Calculated properties

According to HSE06 ΔSCF on r2SCAN+rVV10 geometries, an N atom (in C6H20GeHfN3O3; bonded to 2 C and Hf; one of 3 alike) of the adsorbed product of the step Ge-O-H* + Hf(NMe2)4 → Ge-O-Hf(NMe2)3* + HNMe2 (earlier: GeCl4 binds at O-H and loses Cl as HCl, then H2O replaces the grafted group's Cl with OH, releasing HCl (three times)) on hydroxylated α-cristobalite SiO2(101) (single silanols, 4.9 OH/nm²) (at a coverage of 0.61/nm²) (remark: not checked against measurements; the product may have lower forms) has a core-level N 1s binding-energy shift (relative to N bonded to 2 C and Hf in gaseous Hf(NMe2)4) of -0.05 eV.